Q: What does r2SCANh give for trilithium heptaphosphide (R3m, no. 160)?
A: The formation enthalpy is -0.38 eV atom⁻¹.

Task: estimate the r2SCANh result for La₂BiH₃ (I4/mcm, no. 140).
Answer: formation enthalpy -0.89 eV atom⁻¹

Task: estimate the r2SCAN+rVV10 result for EuBiSb (Cmcm, no. 63).
Answer: formation enthalpy -0.82 eV atom⁻¹

Q: What does r2SCAN+U give for NiNbO4 (P2/c)?
A: The formation enthalpy is -2.09 eV atom⁻¹.

Q: What does DFT-r2SCAN give for Na₄CaMo₂S₆ (C2, no. 5)?
A: The formation enthalpy is -1.26 eV atom⁻¹.

Task: estimate the r2SCAN+rVV10 result for caesium dicyanamide (P1, no. 1).
Answer: formation enthalpy -0.28 eV atom⁻¹

Task: estimate the r2SCAN+D4 result for LaBiO₂Te (Cmcm, no. 63).
Answer: formation enthalpy -2.17 eV atom⁻¹

Task: estimate the DFT-r2SCAN result for Rb2Cu2TiS4 (P42/mcm).
Answer: formation enthalpy -1.24 eV atom⁻¹

Task: estimate the DFT-r2SCAN result for BeCo₂O₄ (Fd-3m, no. 227).
Answer: formation enthalpy -1.79 eV atom⁻¹

Q: What does r2SCAN+U give for CsNi₃F₁₂ (P-3, no. 147)?
A: The formation enthalpy is -1.81 eV atom⁻¹.

Experiment gives LuIr (Pm-3m) a formation enthalpy of -171 kJ/mol (298 K, high temperature calorimetry).
Task: estimate the DFT-r2SCAN result for LuIr (Fm-3m, no. 225).
Answer: formation enthalpy -0.46 eV atom⁻¹

Q: What does DFT-r2SCAN give for RbLiMnO₂ (I-4m2, no. 119)?
A: The formation enthalpy is -1.76 eV atom⁻¹.